Computed values

Crystal, Symmetry, Case, Method, Remark, Result, experimental value
Cd1 In1 Na1 S4 Zn1, P1, -, MACE-MPA-0 (machine-learned potential), -, V/N 25 A^3/atom, -
Mo5 Ti3, Cmmm, -, PBEsol, -, V/N 15 A^3/atom, -
Cu1 Mg2, Fm-3m, -, EAM (force field), -, lowest zone-center optical phonon frequency (negative if imaginary) 210.1 cm^-1, -
Fe1 Ga3 La4 O12, P-1, -, PET-OMat-S (machine-learned potential), -, bulk modulus B 155 GPa, -
Se2 Sn1, P21/c, -, r2SCAN+D3(BJ), -, calculated bandgap energy 1.5 eV, Se2 Sn1 (P-3m1): band gap 1.05 eV (approximate value)
Cd2 Ge1 Se4, I-42m, -, HSE06, -, formation energy per atom -0.6 eV per atom, -
fcc Ar, Fm-3m, at 2 GPa, HSE06+D3, -, calculated minimum vertical band gap 10.61 eV; direction-averaged hole mass mh (harmonic mean) 1.950 mₑ, "Ar (solid, Fm-3m) at ambient pressure: band gap 14.16 eV"
Ge1 W5, Cmmm, on the lattice of V5Ge, PBEsol, -, calculated bandgap energy 0.0 eV, -
Cr1 N1, P63mc, -, PBEsol, -, density of states within about 0.4 eV of the Fermi energy 0.632 states/eV per atom; total-energy difference E − E_P63/mmc 12.56 meV atom⁻¹, -
Ir1 Pd4 Ru1 Si3, Amm2, -, PBEsol, -, ρ 10.66 g/cm^3; mean distance to the closest neighbouring atom 2.407 Å; lattice constant a 3.650 Å; b-axis length 10.41 Å; length of lattice vector c 6.586 Å; average distance from the Ir site to its 4 nearest neighbors 2.382 Å, -
Nb1 Pt1 S2 Se1 Te1, P1, P1 order with 80% unlike pairs, r2SCAN+D3(BJ), -, V/N 22 A^3/atom, -
LaPd2Ga, P63/mmc, -, BEEF-vdW, -, density of states within about 0.2 eV of the Fermi energy 0.557 states/eV per atom, -
Al3 Pd2 Y1, P6/mmm, -, PBEsol, -, ρ 6.162 g/cm^3; mean distance to the closest neighbouring atom 2.678 Å; lattice constant a 5.335 Å; length of lattice vector c 4.184 Å; average distance from the Y site to its 18 nearest neighbors 3.287 Å, -
ordered HgSe0.75S0.25, Pm, -, HSE12, "doubtful: the cells may differ in a second way, such as a distortion that only some of them made, so their differences needn't come from the stated change", R(589 nm) 24.01 %, -
Pt2 S3 Se3 Ta1, P3m1, -, r2SCAN+D3(BJ), -, lattice constant a 3.565 Å; length of lattice vector c 16.82 Å; ρ 8.114 g/cm^3; mean distance to the closest neighbouring atom 2.462 Å, -
Bi2 S6 Sr3, R-3m, -, rev-vdW-DF2, -, formation energy per atom -1.5 eV per atom, -
Co4 Ga3 W1, P4/mmm, -, r2SCAN, -, V/N 12 A^3/atom, -
C2 Ge1 Sn1 V2, I-4m2, -, PBEsol, -, density of states within about 0.2 eV of the Fermi energy 0.735 states/eV per atom; electron spin polarization in an energy window around EF 61.15 %; max. atomic spin moment ms 1.157 Bohr magnetons, -
EuMg5, P6/mmm, -, PBEsol, without LO-TO splitting, highest-frequency Γ mode without LO–TO splitting 306 cm^-1, -
Co1 Ir3, I4/mmm, -, PBEsol+DMFT, -, maximum dynamically screened moment of a d shell in the paramagnetic state 0.490 Bohr magnetons; maximum short-time (τ = 0) d-shell moment 1.564 Bohr magnetons; quasiparticle mass renormalization 1.344, -
Ti4AlN3 MAX phase, -, +2.4% biaxial strain in the (0001) plane, PBEsol, -, lattice constant a 3.036 Å; length of lattice vector c 22.94 Å; ρ 4.723 g/cm^3; mean distance to the closest neighbouring atom 2.186 Å; minimum first-shell distance around N 2.070 Å; longest N–neighbour distance in the first coordination sphere 2.141 Å, "unstrained Ti4AlN3 (P63/mmc): a = 2.99, c = 23.37 Å, density 4.76 g/cm³"
C34H54Te2, P-1, -, HISS, -, calculated minimum vertical band gap 3.214 eV; direction-averaged hole mass mh (harmonic mean) 1.655 mₑ, -
Ir5 Ni3, I-4m2, -, MACE-MPA-0 (machine-learned potential), -, lowest zone-center optical phonon frequency (negative if imaginary) 96.38 cm^-1, -
Nb3 W1, Immm, -, HSE06, -, lowest zone-center optical phonon frequency (negative if imaginary) 144.1 cm^-1, -
HgIn4As4Se, R3m, +2.25% shear strain between [0001] and [1-100], PET-OMat-S+D3(BJ) (machine-learned potential), -, strain energy per atom 0.813 meV atom⁻¹; shear stress τ 0.415 GPa, -
Au8 Pd3, C2/m, -, r2SCAN, -, density of states within about 0.4 eV of the Fermi energy 0.281 states/eV per atom, -
Hf3 W1, Immm, -, MN15-L, -, density of states within about 0.2 eV of the Fermi energy 0.902 states/eV per atom; mean magnitude of the group velocity on the Fermi surface 3.786 10⁵ m/s, -
S5 Se1 Ti1 Zr2, Cm, -, TM, doubtful, CBM effective mass 0.66 mₑ, -
BTe, Fmm2, +2.25% shear strain between [010] and [100], LDA, -, CBM effective mass 0.36 mₑ, -
Ni1 Ru2 Ti1, I-4m2, -, r2SCAN, -, formation energy per atom -0.3 eV per atom, -
O6 Pt1 Sb1 Tl1, P312, -, vdW-DF2, doubtful: it includes the strain energy of another functional's geometry, formation energy per atom -0.8 eV per atom, -
Fe2 Mn5 Pt7, P4/mmm, -, mBEEF, not the ground state; doubtful: it includes the strain energy of another functional's geometry, formation energy per atom -0.5 eV per atom, -